When cubic Cr₄CuGeS₈ (space group F-43m, #216) is calculated with r²SCAN, the single-axis rms displacement u_rms (Cu, 0 K) is 0.048 Å, the single-axis rms displacement u_rms (Cr, 0 K) is 0.041 Å, the single-axis rms displacement u_rms (Ge, 0 K) is 0.041 Å and the single-axis rms displacement u_rms (S, 0 K) is 0.048 Å.